We ran transition-state theory on rev-vdW-DF2//r2SCAN+rVV10 on the reaction CF3C2H4SH → C3H4F3S* + H* (by S-H scission, on the surface's metal atoms) on clean TiN(100) (A = 1.16 nm², P = 10 Pa) (remark: this method missed its lab check on sticking probabilities; a structure isn't fully relaxed; assumes that the H is carried off) and found that its log10 of the net turnover frequency in s⁻¹ at 150 °C, neglecting competing reactions is 2.8, its log10 of the net turnover frequency in s⁻¹ at 250 °C, neglecting competing reactions is 2.1, its log10 of the net turnover frequency in s⁻¹ at 350 °C, neglecting competing reactions is 1.7 and its log10 of the net turnover frequency in s⁻¹ at 450 °C, neglecting competing reactions is 1.5.
When the reaction [CHO2]* + HfCp(NMe2)3 → NMe2* + [CHO2]Hf(C5H5)(NMe2)2* (HfCp(NMe2)3 = (cyclopentadienyl)tris(dimethylamido)hafnium) at a full inhibitor layer of HCOOH (bound by HCOOH → CHO2* + ½ H2; 6.7 per nm²) on bare Cu(111) slab (A = 1.48 nm², P = 10 Pa) is calculated with transition-state theory on r2SCAN+rVV10 (remark: not checked against measurements; a lower path may exist; a surface atom is drawn up, over an unknown barrier; an unconfirmed saddle; the product can fall back, so it assumes a further step that takes 1 s; with estimated vibrations), the log10 of the net turnover frequency in s⁻¹ at 150 °C, neglecting competing reactions is -15.9, the log10 of the net turnover frequency in s⁻¹ at 250 °C, neglecting competing reactions is -15.9 and the log10 of the net turnover frequency in s⁻¹ at 350 °C, neglecting competing reactions is -15.8.
When the reaction O-H* + Ru(EtCp)2 → O-Ru(EtCp)* + EtCpH (Ru(EtCp)2 = bis(ethylcyclopentadienyl)ruthenium) at a full inhibitor layer of (dimethylamino)dimethyl(3,3,3-trifluoropropyl)silane (bound by SiMe2(C2H4CF3)(NMe2) + H* → SiC5H10F3* + C2H7N; 0.7 per nm²) on methylated amorphous SiO2 with 2.8 Si-CH3/nm² and 1.4 OH/nm² (model of SiOCH) (A = 1.45 nm², P = 10 Pa) is calculated with transition-state theory on r2SCAN+rVV10 (remark: not checked against measurements; an unconfirmed saddle; includes a rearrangement of the surface; one patch of a glass that a learned potential made; the slab may have a lower form; with estimated vibrations), the log10 of the net turnover frequency in s⁻¹ at 150 °C, neglecting competing reactions is -25.1, the log10 of the net turnover frequency in s⁻¹ at 250 °C, neglecting competing reactions is -19.5 and the log10 of the net turnover frequency in s⁻¹ at 350 °C, neglecting competing reactions is -16.0.
We ran transition-state theory on rev-vdW-DF2//r2SCAN+rVV10 on the reaction MoO2Cl2 → MoOCl2* + O* at a full inhibitor layer of pivalic acid (bound by tBuCOOH → C5H9O* + O* + ½ H2; 2.6 per nm²) on bare Mo(110) slab (A = 1.54 nm², P = 10 Pa) (remark: not checked against measurements; from a constrained structure, not a true saddle; the inhibitors move aside, over an unknown barrier; the rate leaves out the wait in a deeper state, so may be far too fast; the top may be a constrained point on the way into the layer; with estimated vibrations) and found that its log10 of the net turnover frequency in s⁻¹ at 250 °C, neglecting competing reactions is -2.3, its log10 of the net turnover frequency in s⁻¹ at 400 °C, neglecting competing reactions is -1.9 and its log10 of the net turnover frequency in s⁻¹ at 550 °C, neglecting competing reactions is -2.0.
When the reaction C6H4N3* + H2 → benzotriazole + H* at a full inhibitor layer of benzotriazole (bound by benzotriazole + NH2* → C6H4N3* + NH3; 3.4 per nm²) on amorphous Si3N4 film surface with NH2 and NH site densities of 4.3 and 4.3 nm⁻², respectively (A = 1.16 nm², P = 10 Pa) is calculated with transition-state theory on rev-vdW-DF2//r2SCAN+rVV10 (remark: r2SCAN+rVV10 missed its lab check on layers' densities and losses; its edge-sharing tetrahedra may be unusually reactive; one patch of a glass that a learned potential made; the loss may only thin the layer; the slab has a lower form), the log10 of the net turnover frequency in s⁻¹ at 150 °C, neglecting competing reactions is -24.6, the log10 of the net turnover frequency in s⁻¹ at 250 °C, neglecting competing reactions is -19.5, the log10 of the net turnover frequency in s⁻¹ at 350 °C, neglecting competing reactions is -16.0 and the log10 of the net turnover frequency in s⁻¹ at 450 °C, neglecting competing reactions is -13.5.
When the reaction Hf(NEtMe)4 → Hf(NEtMe)3* + NEtMe* (with further changes of bonds; Hf(NEtMe)4 = tetrakis(ethylmethylamido)hafnium) on wurtzite CoO(0001) with 5.7 bridging OH per nm² (a model of native cobalt oxide) (A = 1.40 nm², P = 10 Pa) is calculated with transition-state theory on r2SCAN+rVV10 (remark: this method missed its lab check on sticking probabilities; a higher saddle may lie on the way; includes a rearrangement of the surface; other bonds change too; the product can fall back, so it assumes a further step that takes 1 s; with estimated vibrations), the log10 of the net turnover frequency in s⁻¹ at 150 °C, neglecting competing reactions is 3.2, the log10 of the net turnover frequency in s⁻¹ at 250 °C, neglecting competing reactions is 3.6, the log10 of the net turnover frequency in s⁻¹ at 350 °C, neglecting competing reactions is 2.4 and the log10 of the net turnover frequency in s⁻¹ at 450 °C, neglecting competing reactions is -0.5.
We ran transition-state theory on r2SCAN+rVV10 on the reaction O-H* + HfCl4 → O-HfCl3* + HCl at a full inhibitor layer of acetylacetone (enol) (bound by Hacac + OH* → C5H7O2* + H2O; 3.0 per nm²) on hydroxylated monoclinic ZrO2(-111) with 4.5 bridging OH nm⁻² (A = 1.33 nm², P = 10 Pa) (remark: not checked against measurements; from a constrained structure, not a true saddle; with estimated vibrations) and found that its log10 of the net turnover frequency in s⁻¹ at 150 °C, neglecting competing reactions is -1.4, its log10 of the net turnover frequency in s⁻¹ at 250 °C, neglecting competing reactions is -1.2 and its log10 of the net turnover frequency in s⁻¹ at 350 °C, neglecting competing reactions is -1.1.
When the reaction HfCl4 → HfCl3* + Cl* at a full inhibitor layer of benzaldehyde (bound by benzaldehyde → C7H5O* + ½ H2; 2.0 per nm²), less one molecule per cell, on bare W(110) (1.48 nm² cell, gas at 10 Pa) is calculated with transition-state theory on r2SCAN+rVV10 (remark: not checked against measurements; the product can fall back, so it assumes a further step that takes 1 s; with estimated vibrations), the log10 of the net turnover frequency in s⁻¹ at 150 °C, neglecting competing reactions is 0.6, the log10 of the net turnover frequency in s⁻¹ at 250 °C, neglecting competing reactions is 0.6 and the log10 of the net turnover frequency in s⁻¹ at 350 °C, neglecting competing reactions is 0.6.
We ran transition-state theory on ωB97M-V//r2SCAN+rVV10 on the reaction [C4H9O3P]H* + HfCl4 → [C4H9O3P]HfCl3* + HCl at a full inhibitor layer of butylphosphonic acid (bound by BuPO3H2 + OH* → PC4H10O3* + H2O; 3.3 per nm²), less one molecule per cell, on amorphous HfO2 with 6.7×10¹⁴ OH/cm² (A = 1.19 nm², P = 10 Pa) (remark: not checked against measurements; one patch of a glass that a learned potential made; the reference layer relaxed to a lower form; with estimated vibrations) and found that its log10 of the net turnover frequency in s⁻¹ at 150 °C, neglecting competing reactions is 1.5, its log10 of the net turnover frequency in s⁻¹ at 250 °C, neglecting competing reactions is 3.5 and its log10 of the net turnover frequency in s⁻¹ at 350 °C, neglecting competing reactions is 4.0.
When the reaction [C5H5N]* + MoO2Cl2 → [C5H5N]·MoO2Cl2 at a full inhibitor layer of pyridine (bound by pyridine → pyridine*; 0.9 per nm²) on amorphous Al2O3 with 7.2 OH per nm² (1.11 nm² cell, gas at 10 Pa) is calculated with transition-state theory on HSE06-D3(BJ)//r2SCAN+rVV10 (remark: not checked against measurements; one patch of a glass that a learned potential made; the slab has a lower form; with estimated vibrations), the log10 of the net turnover frequency in s⁻¹ at 250 °C, neglecting competing reactions is -4.7, the log10 of the net turnover frequency in s⁻¹ at 400 °C, neglecting competing reactions is -0.3 and the log10 of the net turnover frequency in s⁻¹ at 550 °C, neglecting competing reactions is 0.1.
When the reaction Si-H* + PH3 → Si-PH2* + H2 on Si(110):H with one Si–H bond per top-layer atom (A = 1.25 nm², P = 10 Pa) is calculated with transition-state theory on rev-vdW-DF2//r2SCAN+rVV10 (remark: this method missed its lab check on sticking probabilities; with estimated vibrations), the log10 of the net turnover frequency in s⁻¹ at 150 °C, neglecting competing reactions is -20.6, the log10 of the net turnover frequency in s⁻¹ at 250 °C, neglecting competing reactions is -16.3, the log10 of the net turnover frequency in s⁻¹ at 350 °C, neglecting competing reactions is -13.3 and the log10 of the net turnover frequency in s⁻¹ at 450 °C, neglecting competing reactions is -11.2.
When the reaction O-H* + Hf(NMe2)4 → O-Hf(NMe2)3* + HNMe2 (Hf(NMe2)4 = tetrakis(dimethylamido)hafnium) at a full inhibitor layer of butanethiol (bound by BuSH + OH* → C4H9S* + H2O; 4.1 per nm²), less one molecule per cell, on amorphous MoO3 with 4.1 OH per nm² (a model of molybdenum's native oxide) (1.46 nm² cell, gas at 10 Pa) is calculated with transition-state theory on HSE06-D3(BJ)//r2SCAN+rVV10 (remark: not checked against measurements; an upper limit; one patch of a glass that a learned potential made; with estimated vibrations), the log10 of the net turnover frequency in s⁻¹ at 150 °C, neglecting competing reactions is 4.1, the log10 of the net turnover frequency in s⁻¹ at 250 °C, neglecting competing reactions is 4.1 and the log10 of the net turnover frequency in s⁻¹ at 350 °C, neglecting competing reactions is 4.0.
When the reaction Ti(NMe2)4 → C8H23N4Ti* + H* (by C-H scission; Ti(NMe2)4 = tetrakis(dimethylamido)titanium) at a full inhibitor layer of bis(dimethylamino)dimethylsilane (bound by SiMe2(NMe2)2 → SiC6H17N2* + ½ H2; 1.9 per nm²), less one molecule per cell, on bare Ru(0001) slab (A = 1.57 nm², P = 10 Pa) is calculated with transition-state theory on r2SCAN+rVV10 (remark: not checked against measurements; assumes that the H is carried off; with estimated vibrations), the log10 of the net turnover frequency in s⁻¹ at 150 °C, neglecting competing reactions is 2.1, the log10 of the net turnover frequency in s⁻¹ at 250 °C, neglecting competing reactions is 0.4 and the log10 of the net turnover frequency in s⁻¹ at 350 °C, neglecting competing reactions is -0.8.
When the reaction O-H* + butanal → O-(butanal·H)* on Cu2O(100) with 5.6 bridging OH per nm² (a model of copper's native oxide) (1.43 nm² cell, gas at 10 Pa) is calculated with transition-state theory on HSE06-D3(BJ)//r2SCAN+rVV10 (remark: r2SCAN+rVV10 missed its lab check on sticking probabilities; the product can fall back, so it assumes a further step that takes 1 s), the log10 of the net turnover frequency in s⁻¹ at 150 °C, neglecting competing reactions is -9.5, the log10 of the net turnover frequency in s⁻¹ at 250 °C, neglecting competing reactions is -7.9, the log10 of the net turnover frequency in s⁻¹ at 350 °C, neglecting competing reactions is -7.0 and the log10 of the net turnover frequency in s⁻¹ at 450 °C, neglecting competing reactions is -7.7.
When the reaction GeCl4 → GeCl3* + Cl* on Ge(100)-(2×1) with two H per dimer, one on each dimer atom (A = 1.28 nm², P = 10 Pa) is calculated with transition-state theory on rev-vdW-DF2//r2SCAN+rVV10 (remark: this method missed its lab check on sticking probabilities; from a constrained structure, not a true saddle; the product can fall back, so it assumes a further step that takes 1 s; with estimated vibrations), the log10 of the net turnover frequency in s⁻¹ at 150 °C, neglecting competing reactions is -6.1, the log10 of the net turnover frequency in s⁻¹ at 250 °C, neglecting competing reactions is -5.7, the log10 of the net turnover frequency in s⁻¹ at 350 °C, neglecting competing reactions is -6.6 and the log10 of the net turnover frequency in s⁻¹ at 450 °C, neglecting competing reactions is -7.3.
We ran transition-state theory on optB88-vdW//r2SCAN+rVV10 on the reaction O-H* + SiMe2(NMe2)2 → O-SiMe2(NMe2)* + HNMe2 (SiMe2(NMe2)2 = bis(dimethylamino)dimethylsilane) on amorphous Ta2O5 with 4.7×10¹⁴ OH/cm² (A = 1.27 nm², P = 10 Pa) (remark: r2SCAN+rVV10 missed its lab check on sticking probabilities; a lower path may exist; one patch of a glass that a learned potential made; the saddle may be that of another motion; the slab has a lower form; with estimated vibrations) and found that its log10 of the net turnover frequency in s⁻¹ at 150 °C, neglecting competing reactions is 4.3, its log10 of the net turnover frequency in s⁻¹ at 250 °C, neglecting competing reactions is 4.3, its log10 of the net turnover frequency in s⁻¹ at 350 °C, neglecting competing reactions is 4.2 and its log10 of the net turnover frequency in s⁻¹ at 450 °C, neglecting competing reactions is 4.1.